Calculated properties

| formula | symmetry | system | method | remark | result |
|---|---|---|---|---|---|
| HfN | Fm-3m | Rh migration by the vacancy mechanism, on N's site, paired with a vacancy of N | DFT (r2SCAN) | - | Q_Bader(Rh), lowest-energy state -1.92 e; local magnetic moment on Rh in the most stable configuration 0 μ_B; relaxation volume in the lowest-energy state 14.9 Å3; shortest Rh–Hf interatomic distance in the most stable configuration 2.44 Å |
| a-Si2N2O terminated by NH2 (1.7 nm⁻²), OH (3.4 nm⁻²) and NH (3.4 nm⁻²) | - | O atom (in HO2; bonded to H and O; accepting an H bond from O, donating an H bond to N) of the adsorbed product of the step NH2* + H2O2 → OOH* + NH3, coverage 0.85 per nm² | r²SCAN ΔSCF on r²SCAN+rVV10 geometries | not checked against measurements; one small patch, and a learned potential made the glass; the surface is metastable, as it has a lower form; the product may have lower forms; less sure, as electrons probably drifted into a level that the hole pulls down | O 1s BE shift (ref. O bound to H and O in H2O2 gas) -2.22 eV; screening part of the O 1s BE shift vs. the O with H and O neighbors in gaseous H2O2 -2.18 eV |
| a shorted capacitor of polar (Pca21) HfO2 (001) between Pd(111) electrodes | - | 8 cation planes thick, fcc Pd strained to fit the film, abrupt single-domain model, polarization counted from cubic fluorite | r²SCAN+rVV10 | the same calculation in HSE06 missed its lab check; the electrode is strained by up to 5.3%; an electrode reconstructed | electron barrier height for polarization directed away from the interface 2.68 eV; φBn at the interface where P points from the film into the electrode 3.42 eV; hole Schottky barrier height with polarization pointing away from the interface 2.33 eV; Φp (P pointing toward the interface) 1.58 eV |
| H2 adsorbed on bare GaN(10-10) | - | coverage 1.01 per nm², intact | ωB97M-V//r²SCAN+rVV10 | not checked against measurements; at best metastable, as a reacted form is lower in r2SCAN+rVV10 | binding energy to the surface (negative if bound) -0.19 eV |
| cubic diamond (C) | - | silicon-vacancy complex, charge -1, spin 1/2, about C2h symmetry, nucleus: C with 4 C at 1.53 to 1.55 Å, 2.46 Å from the atom with the most spin, mean of 4 alike | DD-PBE0 on HSE06 geometries | - | ¹³C isotropic hyperfine parameter a_iso 7.63 MHz; dipolar ¹³C hyperfine coupling constant T (A∥ = a_iso + 2T) 2.07 MHz; spin density integrated over the atom's Voronoi cell 0.014 electrons |
| amorphous In-Ga-Zn oxide (In:Ga:Zn = 5:1:6) | - | In atom (neighbours O at 2.08, 2.10, 2.18 and 2.35 Å; H at 1.78 Å; nearest metal Zn at 3.07 Å; 1.78 Å from the defect) at an O vacancy with one H 2.7 Å away (charge 0; as H on metal; the missing O was bonded to 2 In and 2 Zn; the metals nearest to the vacant site are In at 2.0 Å, Zn at 2.0 Å, In at 2.2 Å, Zn at 2.7 Å and Ga at 3.6 Å) | DFT (r2SCAN) | not checked against measurements; a learned potential made the glass; this method's Ga and In couplings were 30 to 70% too small in two measured radicals; the isotropic part lacks core polarization; this form is never the stable one in HSE06 | ¹¹⁵In Fermi contact hyperfine coupling -115 MHz; weakest principal hyperfine coupling to the indium-115 nucleus -97.0 MHz; ¹¹⁵In hyperfine interaction along the principal axis of second-strongest coupling -121 MHz; ¹¹⁵In HFCC (largest-magnitude principal component) -127 MHz |
| polar orthorhombic ZrO2 (space group Pca2_1) with 6.25% of the cations replaced by Zn and 6.25% by Mo | - | stress-free, one quasi-random Zr28Zn2Mo2O64 cell, single domain, axis 1 the long one and 3 along the polarization as counted from fluorite | r²SCAN+rVV10 | not checked against measurements | e33 -1.95 C/m2; e31 -2.77 C/m2; e32 -2.34 C/m2; e15 -0.34 C/m2; e24 0.81 C/m2 |
| Si–N bond rupture upon H3PO4 attack on the silicon nitride model compound SiF3-NHSi(OH)3 in aqueous media | - | 3 further explicit waters, etchant at 1 mol/L, associative path | r²SCAN-D4/SMD//B3LYP-D4 | this method missed its lab check | Gibbs free energy of the reactant complex relative to the separated reactants at 25 °C 12.5 kJ/mol; ΔG of the first intermediate (adduct) vs. separated reactants at 25 °C -5.4 kJ/mol; relative Gibbs energy of TS2 (hydrogen transfer, 25 °C, separated reactants as zero) 20.4 kJ/mol; Gibbs free energy change from the separated reactants to the second intermediate, an adduct, at 25 °C -24.5 kJ/mol; relative Gibbs energy of the third transition state (Si-O bond formation, 25 °C, separated reactants = 0) 1.7 kJ/mol; free energy of adduct intermediate IM3 with respect to the isolated reactants at 25 °C -36.2 kJ/mol |
| m-HfO2 | - | complex formed by a zirconium dopant on a hafnium site and a zirconium dopant on a hafnium site, net spin 0 μB at charge 0 and 1 μB at charge -1 | DFT (r2SCAN) | one charge would lose its carrier to a band | mass-weighted lattice relaxation ΔQ between the 0 and -1 charge states 1.72 amu^½ Å; max. atomic displacement, 0/-1 0.16 Å |
| clean Pt(111) | - | one impact of a neutral 4 eV Xe atom, incident at 45° from the normal, on a line that passes 1.61 Å from Pt at the top and 0.84 Å from Pt at the top, slab at 0 K, depths below the host's highest atom, negative above it | r²SCAN molecular dynamics | one trajectory, not a mean | kinetic energy (KE) of the bombarding particle after 142.4 fs 2.15 eV; kinetic energy (KE) of the bombarding particle after 178.4 fs 2.48 eV; kinetic energy (KE) of the bombarding particle after 244.4 fs 2.84 eV; kinetic energy (KE) of the bombarding particle after 304.4 fs 2.84 eV; kinetic energy (KE) of the bombarding particle after 334.4 fs 2.82 eV; kinetic energy (KE) of the bombarding particle after 394.4 fs 2.78 eV |
| cleavage of the Ge–O bond by HCl in water for the Ge(OH)F2-OSiH3 cluster model of oxidized SiGe | - | 3 further explicit waters, etchant at 1 mol/L, its parts already together, associative path | PBE0-D3(BJ)/SMD//B3LYP-D4 | this method missed its lab check | free energy of adduct intermediate IM3 with respect to the isolated reactants at 25 °C 7.3 kJ/mol; ΔG(isolated reactants → Ge–O cleavage TS4) at 25 °C 24.6 kJ/mol; Gibbs free energy of the product complex relative to the separated reactants at 25 °C -0.3 kJ/mol |
| 1H-MoTe2 monolayer, free-standing, with one top-side Te point vacancy and one Ca atom | - | - | HSE06+rVV10 on r²SCAN+rVV10 geometries | the same calculation in r2SCAN+rVV10 missed its lab check | Eb at the lowest-energy site, relative to the free atom (positive = bound) 4.14 eV; energy of the transition state for crossing the sheet, with the free atom as zero -0.36 eV; energy of the most strongly bound site measured from the adatom state on the pristine sheet -2.75 eV; energy relative to an adatom on the pristine sheet at the transition state for passing through 1.03 eV |
| the transition state of the gas-phase protolysis Nb((CH3)3CN)(N(CH3)2)3 + CH3OH → Nb((CH3)3CN)(N(CH3)2)2(CH3O) + HN(CH3)2 | - | singlet path | ωB97X-D3(BJ) | - | H-N distance (forming bond) 1.36 Å; MBO(H···N) for the bond being formed 0.35 |
| Cl/Si(100)-(2×1) (1 ML, one Cl per dimer atom) | - | surface Cl atom (bonded to Al of the adsorbate; 0.9 Å above the adsorbate-free surface's top heavy atom) beside reacted Al(NMe2)3 (turned into C6H18AlClN3 (with Cl from the slab, on Si)), coverage 0.85 per nm² | PBEsol ΔSCF on r²SCAN+rVV10 geometries | its lab check passed, but had no case like this; other products may be lower | EB(Cl 2p3/2) (adsorbate-free surface E_vac = 0, calibrated to one experimental line) 203.61 eV |
| *SiHBr2 → *SiBr2 + *H on Mo5Si3(110) (Si-terminated) | - | - | r²SCAN+rVV10//rev-vdW-DF2 | the same calculation in rev-vdW-DF2 missed its lab check | ETS − EIS, with the adsorbed reactant as initial state 0.74 eV |
| tantalum nitride (Ta4N5) | #87 | platinum dopant on a nitrogen site, the lowest of the inequivalent sites, rich limits set by the pure elements or spontaneous vacancies, ignoring other compounds | DFT (r2SCAN) | not checked against measurements | defect formation energy of dissolved Pt, Ta-rich chemical potentials, bulk Pt reference 1.64 eV; defect formation energy of dissolved Pt, N-rich chemical potentials, bulk Pt reference 3.20 eV |
| non-crystalline In-Ga oxide of metal composition In:Ga = 1:5 | - | Ga atom (bonded to 4 O; to 5 O without the defect; 3.46 Å from the defect) at an O vacancy with one H 3.0 Å away (charge -1; as H on metal; the missing O was bonded to 3 Ga; the metals nearest to the vacant site are Ga at 1.4 Å, Ga at 1.7 Å, Ga at 2.2 Å, Ga at 3.5 Å and Ga at 3.5 Å) | DFT (r2SCAN) | not checked against measurements; a learned potential made the glass; metals trap two of the electrons, and in HSE06 such forms are almost never as stable as charge +1; includes a lasting rearrangement of the glass; without the cell's charged background, about 0.2 eV higher per unit of positive charge; with the core hole its sign may differ | Ga 1s binding energy shift in the initial-state approximation, relative to the Ga mean in the pristine film 0.75 eV; initial-state Ga 1s core-level binding energy shift relative to the same atom in the defect-free structure 0.48 eV |
| initially adsorbate-free β-Si3N4(0001) surface in a rearranged configuration, carrying adsorbed H at 2.7/nm² | - | removal of one surface atom as NH3(g), 1.50 nm² cell | rev-vdW-DF2//r²SCAN+rVV10 | not checked against measurements; an upper bound | lowest removal energy found among the sites, with any ligands supplied by the surface 6.24 eV |
| P-stacked heterobilayer of GaSe-structured InS over SnSe2 with the AbC BccB stacking sequence | - | sites lettered from the bottom, anions in capitals, strained to a common lattice | optB86b-vdW | not checked against measurements | electrostatic potential of the top vacuum region relative to the bottom one 5.4 mV; in-plane rigid-layer mode frequency 14.5 cm⁻¹; rigid-layer LBM frequency 27.1 cm⁻¹ |
| clean InP(110) surface | - | surface In atom (bonded to 3 P, and to Cl of the adsorbate; 0.3 Å below the adsorbate-free surface's top heavy atom) beside the adsorbed product of the step TiCl4 → TiCl3* + Cl*, coverage 0.68 per nm² | r²SCAN ΔSCF on r²SCAN+rVV10 geometries | its lab check passed, but had no case like this; its calibration, in a metal, may not carry over; the product may have lower forms | EB(In 3d5/2) (adsorbate-free surface E_vac = 0, calibrated to one experimental line) 449.29 eV |
| bcc Mo Σ5 (310)[001] symmetrical tilt grain boundary with Ga impurity | - | one solute atom per 0.78 nm² | DFT (PBEsol) | only its sign in r2SCAN was checked against measurements | Rice-Wang strengthening energy per solute atom (positive = strengthening, negative = embrittling), solute in its most stable site on either fracture surface -1.44 eV |
| titanium carbide (TiC) | #225 | oxygen interstitial migration, at rest O takes a site of C and pushes that atom out | DFT (r2SCAN) | not checked against measurements; a lower path may have been missed | migration energy for three-dimensional diffusion excluding zero-point energy 4.30 eV; 3D migration energy barrier Em with zero-point correction 4.29 eV |
| amorphous form of In2O3 | - | O atom (neighbours In at 2.06 Å (which has 4 O), In at 2.09 Å (5 O), In at 2.10 Å (6 O); 2.94 Å from the defect) at an O vacancy with one H 2.6 Å away (charge -1; as H on metal; the missing O was bonded to 4 In; the metals nearest to the vacant site are In at 1.8 Å, In at 2.1 Å, In at 2.3 Å, In at 3.0 Å and In at 3.9 Å) | LAK on r²SCAN geometries | such values missed their lab check; a learned potential made the glass; it may ionize in a larger cell; metals trap two of the electrons, and in HSE06 such forms are almost never as stable as charge +1; the sign means little, as η is near 1 | ¹⁷O QCC (C_Q) -4.14 MHz; asymmetry parameter of the nuclear quadrupole interaction 0.99 |
| rutile TiO2 | - | complex formed by an aluminum dopant on a titanium site and a hydrogen interstitial defect, charge +1, spin 1/2, about C1 symmetry, nucleus: Ti with 6 O at 1.83 to 2.16 Å, 2.14 Å from the atom with the most spin | hybrid DFT (HSE06) | - | Np↑ − Np↓ in the atom's PAW sphere -0.003 electrons; integrated d spin density inside the atomic PAW sphere -0.015 electrons |